Simulation summary

- α-CaH2: PET-OMAD-S (machine-learned potential) bulk modulus B 48 GPa
- Cd2ZnBe3S4Se2 (P1, No. 1): DFT (PBEsol) m_h* (harmonic average over directions) 0.409 m_e, Voigt–Reuss–Hill shear modulus 34.44 GPa, E_Hill 89.70 GPa, frequency of the highest optical mode at Γ in the computed cell 565.3 cm⁻¹, formation energy referenced to the Cmc21 phases of Be2CdS2Se and Zn2CdS2Se 5.812 meV/atom, Poisson's ratio (Voigt–Reuss–Hill average) 0.302
- InGa2AsSb2 (P3m1), -3.6% biaxial strain in the (0001) plane, other dimensions held: DFT (PBEsol) near-Fermi-level density of states (DOS, window half-width ≈ 0.2 eV) 0.106 states/eV per atom, energy relative to the unstrained structure 30.32 meV/atom, average of the two in-plane principal stresses (tension taken as positive) -5.056 GPa
- Al3Ga2Sb3As2 (Imm2, No. 44): r2SCAN meta-GGA theoretical density 4.613 g cm⁻³, average nearest-neighbour interatomic distance 2.528 Å, unit cell dimension a 4.216 Å, b 21.06 Å, unit-cell edge length c 5.963 Å, ⟨d⟩ from the Sb site to its 4 NNs 2.646 Å
- Ga2BaO4 (P2_1, No. 4): HSE06 hybrid DFT lowest zone-center optical phonon frequency (negative if imaginary) 48.56 cm⁻¹
- In2CuAgSe4 (I-42m, No. 121): HSE06 hybrid DFT (remark: doubtful: it includes the strain energy of another functional's geometry) ΔE_f -0.56 eV per atom
- wolframite-type MoNiO4, under uniaxial strain of +1.2% in the [100] direction: r2SCAN meta-GGA (remark: not the ground state) lowest zone-center optical phonon frequency (negative if imaginary) 106.6 cm⁻¹
- NiPdO2 (R-3m, No. 166), biaxial ε_∥ = +1%, (0001) plane: DFT-LDA calculated VBM–CBM gap 0.00 eV
- Ca2OTe (P4/nmm): r2SCAN-L m_h* (harmonic average over directions) 0.797 m_e
- Cd2Ba2P2O (I4/mmm, No. 139), in the unit cell of Ba2Sr2P2O: SCAN near-Fermi-level density of states (DOS, window half-width ≈ 0.2 eV) 0.237 states/eV per atom
- wurtzite InSb, +3% shear deformation between [0001] and [1-100]: DFT (PBEsol) energy relative to the unstrained structure 1.522 meV/atom, shear stress 0.474 GPa
- SnAu5 (C2, No. 5): DFT-LDA (remark: doubtful: it includes the strain energy of another functional's geometry) ΔE_f -0.04 eV per atom [expt.: SnAu5 (ζ′, hcp, R32): formation enthalpy -34.8 kJ/mol]